First-principles data

Q: What does r2SCAN meta-GGA give for ordered Sn<sub>0.375</sub>Si<sub>0.625</sub> (R3m, No. 160)?
A: The energy of formation is 0.16 eV/atom.

Task: estimate the r2SCAN meta-GGA result for ordered In<sub>0.5</sub>Al<sub>0.5</sub>S (C2/c, No. 15).
Answer: energy of formation -0.98 eV/atom

Task: estimate the MS-B86bl result for MgTaSb (P4/nmm).
Answer: energy of formation -0.15 eV/atom

Task: estimate the HSE06 hybrid DFT result for BaRuNiAs2 (I-4m2).
Answer: energy of formation -0.74 eV/atom

Q: What does DFT (PBEsol) give for Zr6Mn2FeRh3 (Cmmm) (remark: doubtful: it relaxed to a cell whose proportions differ from the given one's by over 8%)?
A: The energy of formation is -0.50 eV/atom.

Q: What does HSE06 hybrid DFT give for ZrPtPdIn (F-43m, No. 216)?
A: The energy of formation is -0.97 eV/atom.

Task: estimate the DFT-LDA result for BaHfSbP (Cm, No. 8) (remark: doubtful: it includes the strain energy of another functional's geometry).
Answer: energy of formation -0.92 eV/atom

Task: estimate the DFT (PBEsol) result for CsRbAl<sub>2</sub>S<sub>4</sub> (C2, No. 5).
Answer: energy of formation -1.33 eV/atom